DFT results

Task: estimate the PBEsol result for the (010) face of Nb2W3 (space group Fmmm, #69) (6.8 Å thick film).
Answer: WF 4.83 eV

Task: estimate the r2SCAN result for BaGe2Pb (space group C2/m, #12).
Answer: average volume per atom 28.5 Å^3/atom

Q: What does PET-MAD-S 1.6 (machine-learned potential) give for a neutral Li-on-Pd antisite defect (Li(Pd)) in AlLi2Pd (space group F-43m, #216) (32-atom simulation cell, with respect to the elemental phases)?
A: The defect formation enthalpy ΔH_f is 1.85 eV.

Q: What does r2SCAN give for the (11-20) face of C2SiV (space group P3m1, #156) (6.3 Å thick film) (remark: doubtful: it includes the strain energy of another functional's geometry)?
A: The surface energy is 2.38 J/m².

Task: estimate the PBEsol result for the (001) face of β-cobalt (20.8 Å thick film).
Answer: mean nearest-neighbour (NN) spacing 2.429 Å, vertical distance between the film's topmost and bottommost nuclei 18.95 Å and shortest nearest-neighbor distance 2.401 Å

Q: What does PBEsol give for the (001) face of sodium sulfate-V (15.4 Å thick film)?
A: The IP is 7.01 eV.

Task: estimate the PBEsol result for ordered Cs1.5Rb0.5Se3 (space group Cm, #8).
Answer: ΔE_f -0.82 eV/atom

Task: estimate the PET-OMAD-S (machine-learned potential) result for PdPtS2 (space group Pmm2, #25).
Answer: ΔE_f -0.44 eV/atom

Experimentally, ThB6 (Pm-3m) has a band gap of 0 eV (CaB6 type, a metal, no gap).
Task: estimate the PBEsol result for thorium hexaboride (space group Pm-3m, #221).
Answer: calculated VBM–CBM gap 0.00 eV

Q: What does PBEsol give for Fe on the Co site (Fe(Co)) (next to 6 Co, 6 Ge and 1 Si) in ordered CoSi0.25Ge0.75 (space group R3, #146) (biaxially strained by -1% in the (0001) plane ({111} in cubic notation), 25% replaced by iron)?
A: The total spin moment per cell is 1.075 μB and the maximum site-projected spin moment is 0.546 μB.

Q: What does LDA give for the (101) face of As2Fe2Rb (space group I4/mmm, #139) (10.7 Å thick film)?
A: The N(E) within ~0.2 eV of E_F is 0.903 states/eV per atom and the maximum site-projected spin moment is 1.990 μB.

Task: estimate the LDA result for Zn on the Ga site (Zn(Ga)) in CdGaInSe4 (space group I-4, #82) (on 1 of 5 sublattice sites) (remark: doubtful: it includes the strain energy of another functional's geometry).
Answer: energy of substitution 1.06 eV